DFT results

According to r²SCAN+SOC, VPt3 (Pmmn) has a density of states within about 0.2 eV of the Fermi level of 0.810 states/eV per atom and an energy relative to the Pm-3m structure of 26.22 meV/atom.

According to PBEsol, Pb4Ge3Sn (Cmm2, No. 35) (ε_biax = +2% in the (100) plane) has a density of states within about 0.2 eV of the Fermi level of 0.323 states/eV per atom and a mean in-plane stress, positive in tension of 0.746 GPa.

According to LDA, Co4IrTa (F-43m, No. 216) has a density of states within about 0.2 eV of the Fermi level of 1.765 states/eV per atom, a spin polarisation near the Fermi level of -48.80 % and a largest spin moment on one atom of 0.839 μB.

At the LDA (VWN) level, IrFe3N (Pm-3m, No. 221) shows a density of states within about 0.2 eV of the Fermi level of 1.196 states/eV per atom, a spin polarisation near the Fermi level of -5.85 % and a largest spin moment on one atom of 1.966 μB.

At the LDA level, Pt3Cu2 (R-3m) shows a density of states within about 0.2 eV of the Fermi level of 0.838 states/eV per atom.

According to SOGGA, AlCu5Co2 (R-3m, No. 166) (+1.5% uniaxial strain parallel to [0001]) has a density of states within about 0.2 eV of the Fermi level of 0.628 states/eV per atom, a spin polarisation near the Fermi level of -45.13 % and a largest spin moment on one atom of 1.573 μB.

At the r²SCAN level, Al4CuAg2 (R-3m, No. 166) shows a density of states within about 0.2 eV of the Fermi level of 0.220 states/eV per atom.

According to r²SCAN, AlFeSi2 (Cmcm, No. 63) (+1.5% uniaxial strain parallel to [001]) has a density of states within about 0.2 eV of the Fermi level of 0.335 states/eV per atom, an energy relative to the unstrained cell of 2.105 meV/atom and a uniaxial stress, positive in tension of 3.667 GPa.

In experiments on unstrained Co2MnGe (L21, Fm-3m), the ordered moment is 3.6 μB (for Mn). At the PBEsol level, Co2MnGe (Fm-3m, No. 225) ((111) in-plane biaxial strain of +2%, no out-of-plane cell relaxation) shows a density of states within about 0.2 eV of the Fermi level of 0.339 states/eV per atom, a mean Fermi velocity of 4.839 10⁵ m/s, a spin polarisation near the Fermi level of 95.20 %, a largest spin moment on one atom of 3.030 μB, an energy relative to the unstrained cell of 14.48 meV/atom and a mean in-plane stress, positive in tension of 9.713 GPa.

According to WC, AuPt2Sr6 (P-31m, No. 162) (remark: doubtful: the k-mesh, or the interpolation on it, may be too coarse) has a density of states within about 0.2 eV of the Fermi level of 0.525 states/eV per atom.

According to r²SCAN, Ga4Cd3NiCa2 (P-4m2, No. 115) (at the lattice parameters of Ca2NiAu3Ga4) (remark: doubtful) has a density of states within about 0.2 eV of the Fermi level of 0.473 states/eV per atom.

According to r²SCAN+rVV10, NiPtF2 (R-3m, No. 166) ((0001) in-plane biaxial strain of +3.6%, no out-of-plane cell relaxation) has a density of states within about 0.2 eV of the Fermi level of 0.687 states/eV per atom, a mean Fermi velocity of 2.820 10⁵ m/s, a spin polarisation near the Fermi level of 1.83 %, a largest spin moment on one atom of 1.715 μB, an energy relative to the unstrained cell of 23.82 meV/atom and a mean in-plane stress, positive in tension of 7.241 GPa.

At the r²SCAN level, Fe2V3 (P4/mmm, No. 123) (remark: doubtful) shows a density of states within about 0.2 eV of the Fermi level of 0.856 states/eV per atom, a spin polarisation near the Fermi level of 33.57 % and a largest spin moment on one atom of 1.900 μB.

According to PBEsol, Pd3Ge (P6_3/mmc, No. 194) has a density of states within about 0.2 eV of the Fermi level of 0.343 states/eV per atom.

At the r²SCAN-L level, Cu3PdMg4 (P4/mmm, No. 123) shows a density of states within about 0.2 eV of the Fermi level of 0.318 states/eV per atom.

At the LDA level, Ti2Zr2C3 (C2/m, No. 12) ([001]–[010] shear strain: +4.5%) shows a density of states within about 0.2 eV of the Fermi level of 0.464 states/eV per atom.

According to optB88-vdW+SOC, Fe2CoNi3 (P2/m) has a density of states within about 0.2 eV of the Fermi level of 0.803 states/eV per atom, a largest spin moment on one atom of 2.613 μB and a largest orbital moment on one atom, in size of 0.076 μB.

According to PBEsol, Eu2MgZnAl6 (C222) (+1.5% biaxial strain in the (100) plane) (remark: doubtful) has a density of states within about 0.2 eV of the Fermi level of 0.853 states/eV per atom.

At the vdW-DF2 level, YFeI (P-3m1) shows a density of states within about 0.2 eV of the Fermi level of 0.534 states/eV per atom, a spin polarisation near the Fermi level of -9.66 % and a largest spin moment on one atom of 1.379 μB.

When Co2Hf (Fd-3m) is measured, the C11 is 256 GPa. At the PBEsol level, C15 Co2Hf (Fd-3m, No. 227) shows a density of states within about 0.2 eV of the Fermi level of 1.338 states/eV per atom, a spin polarisation near the Fermi level of 0.95 %, a shear modulus (Hill average) of 104.4 GPa, a Young's modulus (Hill average) of 265.2 GPa, an elastic constant C11 of 306.7 GPa and an elastic constant C12 of 135.1 GPa.

According to r²SCAN, Co2Ru3Ni (Amm2, No. 38) (ε_biax = +1.5% in the (100) plane) has a density of states within about 0.2 eV of the Fermi level of 1.090 states/eV per atom, a spin polarisation near the Fermi level of -5.13 %, a largest spin moment on one atom of 1.864 μB, an energy relative to the unstrained cell of 7.889 meV/atom and a mean in-plane stress, positive in tension of 6.713 GPa.

According to MS-B86bl, Ir2BaBAs (I4mm, No. 107) ([110]–[001] shear strain: +3.6%) has a density of states within about 0.2 eV of the Fermi level of 0.277 states/eV per atom, an energy relative to the unstrained cell of 3.107 meV/atom and a shear stress of 1.431 GPa.

At the r²SCAN+D3(BJ) level, CrTa2S6 (P-31m, No. 162) shows a density of states within about 0.2 eV of the Fermi level of 0.279 states/eV per atom, a spin polarisation near the Fermi level of -79.07 % and a largest spin moment on one atom of 2.695 μB.

According to WC, V2TaC2 (R-3m, No. 166) has a density of states within about 0.2 eV of the Fermi level of 0.536 states/eV per atom.